When interstitial F at the coincidence interface of Si-terminated CoSi2(111) with two sheets of graphene (one solute in every 1.10 nm², 3:7 surface cells coincident, 10.9° twist, graphene lattice strained by 0.1% and 0.1%) is calculated with r2SCAN+rVV10 (remark: not checked against measurements; an idealized interface, with no sites tried inside the graphene), the segregation energy for the energetically preferred site, interstitial solute in bulk CoSi2 as reference (negative = stable segregation) is -3.92 eV.

When interstitial N at the coincidence interface of Si-terminated CoSi2(111) with Ru(0001) (most stable interstitial site, one solute atom per 0.86 nm², matched at 7:13 surface cells, rotated by 5.2°, Ru strained by 2% and 2%) is calculated with DFT (r2SCAN) (remark: not checked against measurements; an idealized interface, with no sites tried inside the Ru), the segregation energy from the CoSi2 lattice interior, interstitial reference site (negative = stable segregation) is -0.92 eV.